Calculated properties

* orthorhombic Hf0.5Zr0.5O2(100) on amorphous SiO2, O atom (bonded to 2 Si at 1.59 Å with an angle of 145°; 4.7 Å from the defect's centre; 5.8 Å into the amorphous SiO2 from the other interface) at an O vacancy (charge 0; 3.0 Å into the amorphous SiO2 from the interface) in a stack: PBEsol ΔSCF on HSE06 geometries (remark: atoms' shifts narrowly missed their lab check; one small model of the interface; the alloy is an ordered stand-in; includes this model's interface dipole) core-level O 1s binding-energy shift (relative to the mean line inside the orthorhombic Hf0.5Zr0.5O2 without the defect) 1.66 eV, initial-state part of the O 1s shift (relative to the mean line inside the orthorhombic Hf0.5Zr0.5O2 without the defect) -0.21 eV, final-state (screening) part of the O 1s shift (relative to the mean line inside the orthorhombic Hf0.5Zr0.5O2 without the defect) 1.87 eV
* Ni grain-boundary diffusion in fcc Rh along the Σ5 (210)[001] symmetric tilt boundary: GGA-PBEsol (remark: the same calculation in r2SCAN missed its lab check) energy of the substitutional Ni above the most stable state of Ni there 0.00 eV, energy of the pair of substitutional Ni and a vacancy on Rh sites above the most stable state of Ni there 1.21 eV, energy of the Ni interstitial or interstitialcy above the most stable state of Ni there 0.22 eV
* CuPd intermetallic [Pm-3m], tensile loading in the [111] direction, uniaxial stress state: r²SCAN (remark: past the first instability in r2SCAN) transverse strain (perpendicular to the load and to [1-10], at 25% tensile strain) -6.0 %
* (110)-oriented α-PdCl2, top Pd atom (originally bonded to 4 Cl) carrying 1 DME (DME = 1,2-dimethoxyethane), 1.55 nm² surface cell: r2SCAN+rVV10 (remark: a state may be metastable) Bader charge of the Pd atom 0.81 e, total Bader charge of the ligands 0.26 e, outward displacement of the Pd atom 1.40 Å, length of the Pd atom's shortest bond to the surface 2.27 Å, number of the Pd atom's remaining bonds to the surface 2
* C on Si's site with added F near the interface of nitrided SiO2 on the polar faces of 4H-SiC, 3.2 Å into the 4H-SiC from interface 1, the Si face, (0001), of 4H-SiC against nitrided SiO2: r²SCAN (remark: one site in one model; not checked against measurements) passivation reaction energy (negative if exothermic) exchanging atoms with F2 molecules (Fermi level at mid-gap of 4H-SiC) -1.12 eV, passivation reaction energy (negative if exothermic) from HF, releasing 1/2 H2 (Fermi level at mid-gap of 4H-SiC) 1.70 eV
* the gas-phase dissociative electron attachment e⁻ + AlMe2(NC4H8) → AlMe2 + NC4H8⁻, ligand: pyrrolidino: B2GP-PLYP-D3(BJ)//ωB97X-D3(BJ) (remark: not checked against measurements) thermochemical threshold energy at 0 K 3.52 eV
* WF6 adsorbed on the hydroxylated (0001) surface of α-Al2O3 carrying 5.1 terminal and 5.1 bridging OH per nm², adsorbed without dissociation, 0.73/nm²: r2SCAN+rVV10 (remark: at best metastable, as a reacted form is lower in r2SCAN+rVV10) shortest bond from adsorbate W to surface O 2.03 Å, shortest bond from adsorbate F to surface Al 1.84 Å, shortest hydrogen bond (O-H···F, from the surface's H to the acceptor) 2.14 Å, largest change in W-F bond length on adsorption 0.284 Å
* one Cs atom on free-standing monolayer 1H-TaS2 with two S vacancies, one in each face and as close as they can be, where it lands: rev-vdW-DF2 shortest Cs-S distance 3.79 Å
* Ge(100)-(2×1), with one H on each dimer atom, etch step (*Ge)2(*GeH)Ge• + C2F6(g) → (*Ge)2(*GeH)GeF + CF3(CF2)(g) (the dangling bond taking F from C2F6), 1.28 nm² cell: HSE06-D3(BJ)//r2SCAN+rVV10 (remark: not checked against measurements) adsorption energy before reaction (negative if bound) -0.21 eV, reaction energy (from the separated reactants to the separated products) 0.56 eV, reaction energy (from the separated reactants to the adsorbed products, before desorption) 0.33 eV, desorption energy of the gaseous product 0.23 eV
* gas-phase ligand-exchange reaction PtF6 + SiH(CH3)3 → PtHF5 + SiF(CH3)3: PBE0-D3(BJ)//ωB97X-D3(BJ) (remark: not checked against measurements; a species has a lower, rearranged form; strong spin-orbit coupling is left out) reaction enthalpy at 298 K -247.8 kJ/mol
* Re_Hf-doped HfS2 (P-3m1) at 4.17% site fraction, 6.2×10²⁰ Re/cm³, non-SOC calculation, bulk layered phase, ordered array of charge-neutral dopants, undoped lattice constants from r2SCAN+rVV10: TASK on r2SCAN+rVV10 geometries (remark: not checked against measurements) band velocity relative to the undoped band's (corrected for the array's band folding, conduction band, at the level that one electron per dopant would reach) 0.87, spectral weight kept by the unfolded band (conduction band, at the level that one electron per dopant would reach) 70 %, share of the band on Re (conduction band, at the level that one electron per dopant would reach) 18 %, share of the band on the replaced atom before doping (conduction band, at the level that one electron per dopant would reach) 3.4 %
* first intermediate in the aqueous cleavage of the Si-H bond of SiF3-H by OH⁻ with N(CH3)4⁺, 3 further explicit waters, etchant at 1 mol/L, its parts already together, associative path; at this point: adduct: ωB97M-V/SMD//B3LYP-D4 Si-H Wiberg bond order (bond to the leaving group) 0.82, intrinsic atomic orbital charge on the central Si 1.75 e, intrinsic atomic orbital charge on the leaving H -0.26 e, Si-O Wiberg bond order (new bond) 0.70
* clean (010)-oriented NiSi surface (Pnma convention, b shorter than a and c), C atom (bonded to 2 H, N and C; one of 4 alike) of intact adsorbed Zr(NEtMe)4, at a coverage of 0.44/nm²: RPBE ΔSCF on r2SCAN+rVV10 geometries (remark: its lab check passed, but had no case like this; the thin slab distorts; the surface is metastable, as it has a lower form; partly dissociated, with a bond stretched by over 18%; a charge-transfer final state, so the main line may lie higher) core-level C 1s binding energy (from the Fermi level, calibrated to one measured line) 286.09 eV
* substitutional Ga on the Si site near the interface of Si3N4 on the polar faces of Al0.25Ga0.75N, interface 1, a-Si3N4 on the metal face of Al0.25Ga0.75N(0001), 1.7 Å into the Si3N4, site coordinated by 4 N: HISS (remark: one site in one model; the same calculation in HSE06 missed its lab check) transition level above valence band of Al0.25Ga0.75N (0/-1) 1.53 eV
* borosilicate glass with an atomic ratio B:Si = 4:15 (modeled as Si30B8O72), reaction Si-O + H2 → Si-H + H-O of one molecule with one Si-O bond, one bond chosen as representative, 1.63 Å long, coordination 4 O at the attacked Si and 2 Si at the leaving O, angle at that O 124°: rev-vdW-DF2 on r2SCAN+rVV10 geometries (remark: not checked against measurements; the glass is a bond-switching model) energy of the molecule beside the bond before it reacts (relative to the free gas and the empty glass) -0.13 eV
* aqueous conversion of [Zr(C2H4NO2)(C2H5NO2)(OH)(H2O)3]²⁺ (pentagonal bipyramidal, singlet, ligand bound by 1 amine N and 2 carboxyl O, protonated at amine N) to [Zr(C2H5NO2)2(OH)2(H2O)3]²⁺ (dodecahedral, singlet, ligand bound by 3 carboxyl O, protonated at amine N ×2), balanced by liquid water; ligand, in any protonation state: glycinate: ωB97M-V/SMD//B3LYP-D4 with 12 explicit outer waters and a learned potential's vibrations (remark: not checked against measurements; unsure by about 10 kJ/mol) standard Gibbs energy change at 25 °C 20.0 kJ/mol
* a-InZnO (In:Zn = 1:1), O atom (neighbours Zn at 1.98 Å (which has 4 O), Zn at 2.00 Å (4 O), In at 2.10 Å (4 O), In at 2.39 Å (6 O)), no defects, quench #6: r²SCAN (remark: not checked against measurements; a learned potential made the glass) initial-state O 1s binding-energy shift (relative to its element's mean in the defect-free film) 0.47 eV
* O vacancy with added N near the GeO2/Ge(001) interface, distance from interface 1 into the amorphous GeO2: 0.4 Å: r²SCAN (remark: one site in one model; not checked against measurements) binding energy (positive if bound) relative to a free N atom (charge +1 before and after) 4.56 eV, binding energy (positive if bound) relative to a free N atom (charge 0 before and after) 4.16 eV, binding energy (positive if bound) relative to a free N atom (charge -1 before and after) 4.91 eV, binding energy (positive if bound) relative to a free N atom (Fermi level at the VBM of Ge) 4.27 eV, binding energy (positive if bound) relative to a free N atom (Fermi level at mid-gap of Ge) 4.40 eV, binding energy (positive if bound) relative to a free N atom (Fermi level at the CBM of Ge) 4.53 eV
* wurtzite GaN [P6_3mc], In-on-Ga substitution complexed with interstitial H, charge +1, atom: Ga with 4 N at 1.91 to 2.04 Å, 2.1 Å from the defect: r²SCAN Bader charge of Ga (ground state) 1.60 e, change in the Bader charge of Ga (from the perfect crystal) -0.01 e
* amorphous SnO2, reaction Sn-O + HCl → Sn-Cl + H-O of one molecule with one Sn-O bond, at one 1.92 Å bond picked for a low transition state, with the attacked Sn bonded to 6 O, and the leaving O to 2 Sn at an angle of 140° to the bond: r2SCAN+rVV10 (remark: this method missed its lab check on reaction energies; a learned potential made the glass; other bonds change too; the search is unsure in glasses with a metal; the molecule falls apart with no barrier; the attacked bond doesn't fully break) free energy of reaction (each gas at 1 bar, 25 °C) 0.29 eV, free energy of reaction (each gas at 1 bar, 400 °C) 0.91 eV, free energy of reaction (each gas at 1 bar, 900 °C) 1.72 eV
* otherwise H-covered Si(110), band of the Ge-Si stretch of SiH2 bonded to Cl and Ge (one mode per cell) at the reacting site after the step SiH2Cl2(g) → SiH2Cl* + Cl* (at two bonded surface atoms (bare Ge and bare Ge)), 1.3 nm² cell: rev-vdW-DF2 (remark: the product may have lower forms; less sure, as it couples to atoms that were held) harmonic wavenumber 324 cm-1
* NbAs [I41md], free-standing 0.68 nm thick (112) film, 6 atomic layers, unlike faces with the top one Nb-terminated, with 3.2 O atoms/nm² adsorbed in an ordered layer on the top face: PBEsol on rescaled r2SCAN geometries (remark: functionals differ widely on its moments) density of states at the Fermi level (per atom of the conductor) 0.754 states/(eV atom)
* wurtzite InN, Br-on-N substitution: r2SCAN with HSE06 band edges (remark: a further charge may be stable; this method missed its lab check) highest stable charge 2 e, lowest stable charge 0.00 e
* gas-phase ligand-exchange reaction Ti(CH3)Cl3 + SiH(CH3)3 → TiHCl3 + Si(CH3)4: ωB97M-V//ωB97X-D3(BJ) (remark: not checked against measurements) activation enthalpy at 298 K (from separated reactants, singlet path) 120.3 kJ/mol
* substitutional potassium on an ruthenium site in a-Ru70Ta30, mean of the per-site values: PBEsol on r2SCAN geometries (remark: not checked against measurements; a learned potential made the glass; some hops differ from the host atom's; only 1 site gave a value; sites were chosen for an easy hop of the host's atom) binding energy to a neighbouring Ru vacancy (positive if they attract) 2.76 eV
* tetragonal SrTiO3 [I4/mcm], Ru-on-Ti substitution, charge +1, spin 3/2, about C1 symmetry, nucleus: Sr with 12 O at 2.66 to 2.85 Å, 3.4 Å from the atom with the most spin, mean of 3 alike: HSE (remark: some of the distortion may be the host's own; the isotropic part lacks core polarization) isotropic ⁸⁷Sr hyperfine coupling a -0.46 MHz, axial ⁸⁷Sr hyperfine coupling b (A∥ = a + 2b) -0.12 MHz
* a-InGaO (In:Ga = 3:1), O atom (of a hydroxyl; neighbours Ga at 1.95 Å (which has 6 O), In at 2.18 Å (6 O); H at 0.984 Å; 0.98 Å from the defect) at two interstitial H from a split H2 (charge 0; as one H on metal and a hydroxyl; the metals nearest to either H are In at 1.9 Å, In at 2.4 Å, Ga at 2.4 Å, In at 2.5 Å and In at 2.9 Å): r²SCAN (remark: not checked against measurements; a learned potential made the glass; with the core hole its sign may differ) initial-state O 1s binding-energy shift (relative to its element's mean in the defect-free film) 0.49 eV, initial-state O 1s binding-energy shift (relative to the same atom without the defect) 1.01 eV
* F-covered monoclinic ZrO2(-111), 18.0 F atoms/nm², reaction Zr(PEt3)* + PEt3(g) → Zr(PEt3)2* at a top Zr atom (originally bonded to 6 F; already out on the surface, 6.4 Å from its lattice site), after surface restructuring, in a cell of 1.33 nm²: ωB97M-V//r2SCAN+rVV10 (remark: not checked against measurements; a state may be metastable; crowded by its periodic images; the surface has many rebuilt forms, and lower ones may exist; the surface is metastable, as it has a lower form) reaction energy of the ligand's uptake -1.58 eV
* α-cristobalite SiO2(101) with 4.9 single silanols per nm², C atom (in a molecule with no bond to the surface; bonded to 3 H and Si; one of 2 alike) of intact adsorbed SiMe2(OMe)2, coverage 0.61 per nm²: HSE06 ΔSCF on r2SCAN+rVV10 geometries (remark: its lab check passed, but had no case like this) core-level C 1s binding energy (from the vacuum level of the adsorbate-free surface, calibrated to one measured line) 290.10 eV
* amorphous In-Ga oxide (In:Ga = 1:5), O atom (bonded to 3 Ga; 3.67 Å from the defect) at interstitial H (charge -1; as a hydroxyl; nearest metals Ga at 2.6 Å, In at 2.7 Å, Ga at 2.8 Å, Ga at 2.9 Å and Ga at 3.2 Å): r²SCAN (remark: not checked against measurements; a learned potential made the glass; metals trap two of the electrons, and in HSE06 such forms are almost never as stable as charge +1; includes a lasting rearrangement of the glass; without the cell's charged background, about 0.2 eV higher per unit of positive charge; with the core hole its sign may differ) initial-state O 1s binding-energy shift (relative to its element's mean in the defect-free film) 0.28 eV, initial-state O 1s binding-energy shift (relative to the same atom without the defect) 0.20 eV
* amorphous In-Zn oxide (In:Zn = 5:1), In atom (bonded to 6 O at 2.13 to 2.42 Å), defect-free, quenched sample 6: LAK on r2SCAN geometries (remark: such values missed their lab check, which had only other elements; a learned potential made the glass) quadrupole coupling C_Q of ¹¹⁵In 233 MHz
* hydroxylated monoclinic ZrO2(001), with 7.5 bridging OH per nm², reaction O-AlMeCl* + H2O → O-AlCl(OH)* + CH4 (co-reactant's ligand exchange; following O-H* + AlMe2Cl → O-AlMeCl* + CH4; the grafted Al is bonded to two O and one OH of the surface), 1.07 nm² cell: transition-state theory on r2SCAN+rVV10 (remark: this method missed its lab check on barriers; a higher saddle may lie on the way; the barrier may be largely the molecule's release from another site) log10 of the rate constant of crossing the barrier in s⁻¹ (from the adsorbed state, 400 °C) 5.4